gaseous AuMe(N2), name: (dinitrogen)(methyl)gold | binary-encounter-Bethe (BEB) theory on G0W0 levels//ωB97X-D3(BJ) (remark: not checked against measurements) | total electron-impact ionization cross section at 10 eV: 0.139 Å² | total electron-impact ionization cross section at 12 eV: 0.825 Å² | total electron-impact ionization cross section at 15 eV: 2.47 Å² | total electron-impact ionization cross section at 20 eV: 5.20 Å² | total electron-impact ionization cross section at 30 eV: 9.21 Å² | total electron-impact ionization cross section at 50 eV: 12.4 Å²
gaseous MoMeCl2, name: dichloro(methyl)molybdenum | binary-encounter-Bethe (BEB) theory on G0W0 levels//ωB97X-D3(BJ) (remark: not checked against measurements) | total electron-impact ionization cross section at 10 eV: 0.187 Å² | total electron-impact ionization cross section at 12 eV: 0.708 Å² | total electron-impact ionization cross section at 15 eV: 2.89 Å² | total electron-impact ionization cross section at 20 eV: 6.78 Å² | total electron-impact ionization cross section at 30 eV: 11.6 Å² | total electron-impact ionization cross section at 50 eV: 15.2 Å²
gaseous SeH(NCO), name: hydrido(isocyanato)selenium | binary-encounter-Bethe (BEB) theory on G0W0 levels//ωB97X-D3(BJ) (remark: not checked against measurements) | total electron-impact ionization cross section at 10 eV: 0.107 Å² | total electron-impact ionization cross section at 12 eV: 0.475 Å² | total electron-impact ionization cross section at 15 eV: 1.36 Å² | total electron-impact ionization cross section at 20 eV: 3.21 Å² | total electron-impact ionization cross section at 30 eV: 5.99 Å² | total electron-impact ionization cross section at 50 eV: 8.39 Å²
gaseous RhOI2, name: diiodooxorhodium | binary-encounter-Bethe (BEB) theory on G0W0 levels//ωB97X-D3(BJ) (remark: not checked against measurements) | total electron-impact ionization cross section at 10 eV: 0.127 Å² | total electron-impact ionization cross section at 12 eV: 1.53 Å² | total electron-impact ionization cross section at 15 eV: 4.34 Å² | total electron-impact ionization cross section at 20 eV: 8.38 Å² | total electron-impact ionization cross section at 30 eV: 13.4 Å² | total electron-impact ionization cross section at 50 eV: 16.8 Å²
gaseous Mn(NH2)(CO)3, name: amidotricarbonylmanganese | binary-encounter-Bethe (BEB) theory on G0W0 levels//ωB97X-D3(BJ) (remark: not checked against measurements) | total electron-impact ionization cross section at 10 eV: 0.344 Å² | total electron-impact ionization cross section at 12 eV: 0.984 Å² | total electron-impact ionization cross section at 15 eV: 1.95 Å² | total electron-impact ionization cross section at 20 eV: 4.72 Å² | total electron-impact ionization cross section at 30 eV: 9.49 Å² | total electron-impact ionization cross section at 50 eV: 14.0 Å²
gaseous RhCl(PF3)2, name: chlorobis(trifluorophosphine)rhodium | binary-encounter-Bethe (BEB) theory on Hartree-Fock orbitals with an ωB97M-V threshold (remark: not checked against measurements) | total electron-impact ionization cross section at 10 eV: 0.0799 Å²
gaseous WCl5(OMe2), name: pentachloro(dimethyl ether)tungsten | binary-encounter-Bethe (BEB) theory on G0W0 levels//ωB97X-D3(BJ) (remark: not checked against measurements) | total electron-impact ionization cross section at 10 eV: 0.142 Å² | total electron-impact ionization cross section at 12 eV: 1.00 Å² | total electron-impact ionization cross section at 15 eV: 4.73 Å² | total electron-impact ionization cross section at 20 eV: 12.0 Å² | total electron-impact ionization cross section at 30 eV: 21.7 Å² | total electron-impact ionization cross section at 50 eV: 29.3 Å²
gaseous InMe2(CH2tBu), name: dimethyl(neopentyl)indium | binary-encounter-Bethe (BEB) theory on G0W0 levels//ωB97X-D3(BJ) (remark: not checked against measurements) | total electron-impact ionization cross section at 10 eV: 0.355 Å² | total electron-impact ionization cross section at 12 eV: 1.16 Å² | total electron-impact ionization cross section at 15 eV: 3.93 Å² | total electron-impact ionization cross section at 20 eV: 9.95 Å² | total electron-impact ionization cross section at 30 eV: 18.4 Å² | total electron-impact ionization cross section at 50 eV: 25.1 Å²
gaseous AlMe2(NH2), name: amidodimethylaluminium | binary-encounter-Bethe (BEB) theory on G0W0 levels//ωB97X-D3(BJ) (remark: not checked against measurements) | total electron-impact ionization cross section at 10 eV: 0.0210 Å² | total electron-impact ionization cross section at 12 eV: 0.584 Å² | total electron-impact ionization cross section at 15 eV: 1.98 Å² | total electron-impact ionization cross section at 20 eV: 5.03 Å² | total electron-impact ionization cross section at 30 eV: 9.10 Å² | total electron-impact ionization cross section at 50 eV: 12.1 Å²
gaseous Zn(SH)2, name: bis(sulfanyl)zinc | binary-encounter-Bethe (BEB) theory on G0W0 levels//ωB97X-D3(BJ) (remark: not checked against measurements) | total electron-impact ionization cross section at 10 eV: 0.0203 Å² | total electron-impact ionization cross section at 12 eV: 0.843 Å² | total electron-impact ionization cross section at 15 eV: 2.53 Å² | total electron-impact ionization cross section at 20 eV: 5.15 Å² | total electron-impact ionization cross section at 30 eV: 8.57 Å² | total electron-impact ionization cross section at 50 eV: 11.0 Å²
gaseous CHI, name: iodomethylene | binary-encounter-Bethe (BEB) theory on G0W0 levels//ωB97X-D3(BJ) (remark: not checked against measurements; a ground state's spin is unsure) | total electron-impact ionization cross section at 10 eV: 0.150 Å² | total electron-impact ionization cross section at 12 eV: 0.717 Å² | total electron-impact ionization cross section at 15 eV: 2.09 Å² | total electron-impact ionization cross section at 20 eV: 4.01 Å² | total electron-impact ionization cross section at 30 eV: 6.36 Å² | total electron-impact ionization cross section at 50 eV: 7.81 Å²
gaseous ReOCl, name: chlorooxorhenium | binary-encounter-Bethe (BEB) theory on G0W0 levels//ωB97X-D3(BJ) (remark: not checked against measurements) | total electron-impact ionization cross section at 10 eV: 0.226 Å² | total electron-impact ionization cross section at 12 eV: 0.786 Å² | total electron-impact ionization cross section at 15 eV: 2.03 Å² | total electron-impact ionization cross section at 20 eV: 4.48 Å² | total electron-impact ionization cross section at 30 eV: 7.55 Å² | total electron-impact ionization cross section at 50 eV: 9.95 Å²
gaseous GaMe3(NH3), name: amminetrimethylgallium | binary-encounter-Bethe (BEB) theory on G0W0 levels//ωB97X-D3(BJ) (remark: not checked against measurements) | total electron-impact ionization cross section at 10 eV: 0.292 Å² | total electron-impact ionization cross section at 12 eV: 0.971 Å² | total electron-impact ionization cross section at 15 eV: 2.91 Å² | total electron-impact ionization cross section at 20 eV: 6.69 Å² | total electron-impact ionization cross section at 30 eV: 12.0 Å² | total electron-impact ionization cross section at 50 eV: 16.2 Å²
gaseous Ti(MeCp)Br3, name: tribromo(methylcyclopentadienyl)titanium | binary-encounter-Bethe (BEB) theory on G0W0 levels//ωB97X-D3(BJ) (remark: not checked against measurements) | total electron-impact ionization cross section at 10 eV: 0.278 Å² | total electron-impact ionization cross section at 12 eV: 2.18 Å² | total electron-impact ionization cross section at 15 eV: 6.62 Å² | total electron-impact ionization cross section at 20 eV: 13.8 Å² | total electron-impact ionization cross section at 30 eV: 23.2 Å² | total electron-impact ionization cross section at 50 eV: 30.1 Å²
gaseous Co(CF3)(CO)3, name: tricarbonyl(trifluoromethyl)cobalt | binary-encounter-Bethe (BEB) theory on G0W0 levels//ωB97X-D3(BJ) (remark: not checked against measurements; a ground state's spin is unsure) | total electron-impact ionization cross section at 10 eV: 0.176 Å² | total electron-impact ionization cross section at 12 eV: 0.600 Å² | total electron-impact ionization cross section at 15 eV: 1.30 Å² | total electron-impact ionization cross section at 20 eV: 3.69 Å² | total electron-impact ionization cross section at 30 eV: 9.01 Å² | total electron-impact ionization cross section at 50 eV: 14.6 Å²
gaseous ZnMe2(SMe2), name: (dimethyl sulfide)dimethylzinc | binary-encounter-Bethe (BEB) theory on G0W0 levels//ωB97X-D3(BJ) (remark: not checked against measurements) | total electron-impact ionization cross section at 10 eV: 0.356 Å² | total electron-impact ionization cross section at 12 eV: 1.12 Å² | total electron-impact ionization cross section at 15 eV: 3.21 Å² | total electron-impact ionization cross section at 20 eV: 7.41 Å² | total electron-impact ionization cross section at 30 eV: 13.4 Å² | total electron-impact ionization cross section at 50 eV: 18.3 Å²
gaseous As(NH2)3, name: triaminoarsine | binary-encounter-Bethe (BEB) theory on G0W0 levels//ωB97X-D3(BJ) (remark: not checked against measurements) | total electron-impact ionization cross section at 10 eV: 0.244 Å² | total electron-impact ionization cross section at 12 eV: 0.981 Å² | total electron-impact ionization cross section at 15 eV: 2.47 Å² | total electron-impact ionization cross section at 20 eV: 5.10 Å² | total electron-impact ionization cross section at 30 eV: 8.88 Å² | total electron-impact ionization cross section at 50 eV: 12.0 Å²
gaseous ZrCl3(dmp), name: trichloro(3-dimethylaminopropyl)zirconium | binary-encounter-Bethe (BEB) theory on G0W0 levels//ωB97X-D3(BJ) (remark: not checked against measurements) | total electron-impact ionization cross section at 10 eV: 0.0931 Å² | total electron-impact ionization cross section at 12 eV: 0.857 Å² | total electron-impact ionization cross section at 15 eV: 4.77 Å² | total electron-impact ionization cross section at 20 eV: 12.0 Å² | total electron-impact ionization cross section at 30 eV: 22.1 Å² | total electron-impact ionization cross section at 50 eV: 30.1 Å²
gaseous Rh(OH), name: hydroxorhodium | binary-encounter-Bethe (BEB) theory on G0W0 levels//ωB97X-D3(BJ) (remark: not checked against measurements) | total electron-impact ionization cross section at 10 eV: 0.505 Å² | total electron-impact ionization cross section at 12 eV: 1.43 Å² | total electron-impact ionization cross section at 15 eV: 2.92 Å² | total electron-impact ionization cross section at 20 eV: 4.99 Å² | total electron-impact ionization cross section at 30 eV: 7.48 Å² | total electron-impact ionization cross section at 50 eV: 9.43 Å²
gaseous Sn(allyl)Me3, name: (allyl)trimethyltin | binary-encounter-Bethe (BEB) theory on G0W0 levels//ωB97X-D3(BJ) (remark: not checked against measurements) | total electron-impact ionization cross section at 10 eV: 0.257 Å² | total electron-impact ionization cross section at 12 eV: 1.30 Å² | total electron-impact ionization cross section at 15 eV: 3.71 Å² | total electron-impact ionization cross section at 20 eV: 9.11 Å² | total electron-impact ionization cross section at 30 eV: 16.4 Å² | total electron-impact ionization cross section at 50 eV: 21.8 Å²
gaseous GeF(NH2)2, name: diamidofluorogermanium | binary-encounter-Bethe (BEB) theory on G0W0 levels//ωB97X-D3(BJ) (remark: not checked against measurements) | total electron-impact ionization cross section at 10 eV: 0.105 Å² | total electron-impact ionization cross section at 12 eV: 0.493 Å² | total electron-impact ionization cross section at 15 eV: 1.38 Å² | total electron-impact ionization cross section at 20 eV: 3.35 Å² | total electron-impact ionization cross section at 30 eV: 6.39 Å² | total electron-impact ionization cross section at 50 eV: 9.09 Å²
gaseous WCl5, name: tungsten pentachloride | binary-encounter-Bethe (BEB) theory on G0W0 levels//ωB97X-D3(BJ) (remark: not checked against measurements) | total electron-impact ionization cross section at 10 eV: 0.0918 Å² | total electron-impact ionization cross section at 12 eV: 0.483 Å² | total electron-impact ionization cross section at 15 eV: 3.04 Å² | total electron-impact ionization cross section at 20 eV: 8.61 Å² | total electron-impact ionization cross section at 30 eV: 15.7 Å² | total electron-impact ionization cross section at 50 eV: 21.0 Å²
gaseous FeH2(CO)4, name: tetracarbonyldihydridoiron | binary-encounter-Bethe (BEB) theory on G0W0 levels//ωB97X-D3(BJ) (remark: not checked against measurements) | total electron-impact ionization cross section at 10 eV: 0.0779 Å² | total electron-impact ionization cross section at 12 eV: 0.509 Å² | total electron-impact ionization cross section at 15 eV: 1.36 Å² | total electron-impact ionization cross section at 20 eV: 3.93 Å² | total electron-impact ionization cross section at 30 eV: 8.96 Å² | total electron-impact ionization cross section at 50 eV: 13.9 Å²
gaseous MgI(NH2), name: amidoiodomagnesium | binary-encounter-Bethe (BEB) theory on G0W0 levels//ωB97X-D3(BJ) (remark: not checked against measurements) | total electron-impact ionization cross section at 10 eV: 0.188 Å² | total electron-impact ionization cross section at 12 eV: 1.54 Å² | total electron-impact ionization cross section at 15 eV: 3.69 Å² | total electron-impact ionization cross section at 20 eV: 6.51 Å² | total electron-impact ionization cross section at 30 eV: 9.70 Å² | total electron-impact ionization cross section at 50 eV: 11.4 Å²
gaseous Sc(SMe)3, name: tris(methanethiolato)scandium | binary-encounter-Bethe (BEB) theory on Hartree-Fock orbitals with an ωB97M-V threshold (remark: not checked against measurements) | total electron-impact ionization cross section at 10 eV: 0.798 Å² | total electron-impact ionization cross section at 12 eV: 2.75 Å² | total electron-impact ionization cross section at 15 eV: 6.00 Å² | total electron-impact ionization cross section at 20 eV: 11.4 Å² | total electron-impact ionization cross section at 30 eV: 18.3 Å² | total electron-impact ionization cross section at 50 eV: 23.3 Å²
gaseous PBr, name: phosphorus monobromide | binary-encounter-Bethe (BEB) theory on G0W0 levels//ωB97X-D3(BJ) (remark: not checked against measurements) | total electron-impact ionization cross section at 10 eV: 0.156 Å² | total electron-impact ionization cross section at 12 eV: 0.638 Å² | total electron-impact ionization cross section at 15 eV: 2.10 Å² | total electron-impact ionization cross section at 20 eV: 4.19 Å² | total electron-impact ionization cross section at 30 eV: 6.67 Å² | total electron-impact ionization cross section at 50 eV: 8.13 Å²
gaseous Al(NH2), name: amidoaluminium | binary-encounter-Bethe (BEB) theory on G0W0 levels//ωB97X-D3(BJ) (remark: not checked against measurements) | total electron-impact ionization cross section at 10 eV: 0.471 Å² | total electron-impact ionization cross section at 12 eV: 1.31 Å² | total electron-impact ionization cross section at 15 eV: 2.37 Å² | total electron-impact ionization cross section at 20 eV: 3.91 Å² | total electron-impact ionization cross section at 30 eV: 5.64 Å² | total electron-impact ionization cross section at 50 eV: 6.64 Å²
gaseous Al(NEt2), name: (diethylamido)aluminium | binary-encounter-Bethe (BEB) theory on G0W0 levels//ωB97X-D3(BJ) (remark: not checked against measurements) | total electron-impact ionization cross section at 10 eV: 0.970 Å² | total electron-impact ionization cross section at 12 eV: 1.94 Å² | total electron-impact ionization cross section at 15 eV: 3.99 Å² | total electron-impact ionization cross section at 20 eV: 8.02 Å² | total electron-impact ionization cross section at 30 eV: 13.5 Å² | total electron-impact ionization cross section at 50 eV: 17.5 Å²
gaseous MoBr5, name: molybdenum pentabromide | binary-encounter-Bethe (BEB) theory on G0W0 levels//ωB97X-D3(BJ) (remark: not checked against measurements) | total electron-impact ionization cross section at 10 eV: 0.158 Å² | total electron-impact ionization cross section at 12 eV: 1.86 Å² | total electron-impact ionization cross section at 15 eV: 6.51 Å² | total electron-impact ionization cross section at 20 eV: 13.5 Å² | total electron-impact ionization cross section at 30 eV: 21.5 Å² | total electron-impact ionization cross section at 50 eV: 26.6 Å²
gaseous FeCl(CO)3, name: tricarbonylchloroiron | binary-encounter-Bethe (BEB) theory on G0W0 levels//ωB97X-D3(BJ) (remark: not checked against measurements; a ground state's spin is unsure) | total electron-impact ionization cross section at 10 eV: 0.198 Å² | total electron-impact ionization cross section at 12 eV: 0.872 Å² | total electron-impact ionization cross section at 15 eV: 2.14 Å² | total electron-impact ionization cross section at 20 eV: 4.74 Å² | total electron-impact ionization cross section at 30 eV: 9.53 Å² | total electron-impact ionization cross section at 50 eV: 14.1 Å²
gaseous TeS2, name: tellurium disulfide | binary-encounter-Bethe (BEB) theory on Hartree-Fock orbitals with an ωB97M-V threshold (remark: not checked against measurements) | total electron-impact ionization cross section at 10 eV: 0.202 Å²
gaseous SbCl4, name: antimony tetrachloride | binary-encounter-Bethe (BEB) theory on G0W0 levels//ωB97X-D3(BJ) (remark: not checked against measurements) | total electron-impact ionization cross section at 10 eV: 0.0392 Å² | total electron-impact ionization cross section at 12 eV: 0.225 Å² | total electron-impact ionization cross section at 15 eV: 2.51 Å² | total electron-impact ionization cross section at 20 eV: 7.04 Å² | total electron-impact ionization cross section at 30 eV: 12.9 Å² | total electron-impact ionization cross section at 50 eV: 17.2 Å²